DFT results

| compound | space group | functional | result |
|---|---|---|---|
| BC₅Si₄ | I4̄ | r²SCAN | crystallographic density D_x 3.16 g cm⁻³; crystal binding energy relative to isolated atoms 6.36 eV atom⁻¹; DOS at the Fermi level 0.231 per eV per atom |
| Cl₆HfHg₂ | C2/m | r2SCAN+rVV10 | crystallographic density D_x 4.98 g cm⁻³; crystal binding energy relative to isolated atoms 3.28 eV atom⁻¹ |
| Au2SiP2 | I-42d | r²SCAN | volume per atom 18.0 Å³ per atom |
| K2PbO2 | P-1 | derived from HSE06 and from r2SCAN's bands fitted to HSE06's (with spin-orbit coupling) | calculated energy gap including spin-orbit interaction 2.72 eV |
| CaTe₃ | Im3̄m | r2SCAN+rVV10 | minimum plasma energy over polarizations 7.46 eV; solar absorptance of a flat surface 14 %; −Re(ε)/Im(ε) at a wavelength of 532 nm 7.23; R(532 nm) 90 %; luminous transmittance in daylight (10 nm film) 79 % |
| MoNNb | P4/nmm | r²SCAN | electron-phonon resistivity at 300 K 13.7 micro-ohm cm |
| kesterite-type Cu₂GeS₄Zn | - | r²SCAN | ν (strongest Raman line) 341 cm-1; scattering efficiency S of the strongest band at Raman shifts above 50 cm⁻¹ 15666.4 10⁻⁹ per cm and steradian; total Raman dS/dΩ (non-LO modes with ω > 50 cm⁻¹) 37584.7 10⁻⁹ per cm and steradian; Raman peak area ratio A_strongest/A_total for non-LO modes above 50 cm⁻¹ 42 %; ω_max(Γ) without LO-TO splitting 367 cm-1 |
| SrBeO2 | R-3c | DD-r2SCANH with spin-orbit coupling | calculated band gap 7.25 eV |
| Hg₂Mg | I4/mmm | GGA-PBEsol | electron-phonon resistivity at 300 K 11.9 micro-ohm cm |
| KCuP | P63/mmc | r2SCAN+rVV10, from the optical spectrum | free-carrier plasma energy 4.62 eV |
| CaGeI₄ | P2₁/m | r2SCAN+rVV10 | volume per atom 37.8 Å³ per atom |
| GaLiS₂ | Pna2₁ | r2SCAN's harmonic phonons, and in part a learned potential's expansion of a structure that it relaxed and DFT didn't | zero-point renormalisation (ZPR) of the bandgap using r2SCAN phonons -254 meV; band-gap shift ΔE_g at 300 K from the static-lattice value, using r2SCAN phonons -459 meV; temperature coefficient of the bandgap dE_g/dT around 300 K using r2SCAN phonons -1.073 meV/K |
| B₄Mo₃Sc | Pmm2 | r²SCAN | signed distance to the hull of all other phases (positive above) 28 meV per atom; DOS at the Fermi level 0.25 per eV per atom |
| F₆RbSb | R3̄ | DD-r2SCANH with spin-orbit coupling | calculated band gap 12.05 eV |
| F₂O₂U | R3̄m | HSE | calculated band gap 5.00 eV |
| D022 Al₃V | - | r²SCAN | r.m.s. velocity on the Fermi surface 1.95 10⁵ m/s |
| cubic BaMoO₃ | - | r2SCAN, for the best-conducting or the mean polarisation | lowest plasmon energy (best-conducting or mean polarization) 2.36 eV |
| Ta2O3F4 | Cmcm | HSE | magnetic moment 0.00 μB/atom |
| CuScSe2 | P3m1 | r2SCAN, of the electrons alone, at long wavelengths | optical refractive index 3.251; n_max − n_min 0.083 |
| LiCaN | P4/nmm | rev-vdW-DF2 | crystallographic density D_x 2.84 g cm⁻³; signed distance to the hull of all other phases (positive above) 72 meV per atom |
| N₈Si₆Sr | Imm2 | DD-r2SCANH with spin-orbit coupling | E_g^dir − E_g (DD-r2SCANH) 0.42 eV |
| delafossite CrCuO₂ | - | a learned potential, quasi-harmonic to first order, on a structure that the potential relaxed and DFT didn't | α_c (300 K, MLIP) 1.4 ×10⁻⁶ K⁻¹ |
| LiPt | P6₃/mmc | r²SCAN | crystallographic density D_x 12.35 g cm⁻³; crystal binding energy relative to isolated atoms 4.27 eV atom⁻¹; DOS at the Fermi level 0.28 per eV per atom |
| IN₉Rb₄ | I4/mmm | r2SCAN+rVV10 | volume per atom 21.9 Å³ per atom |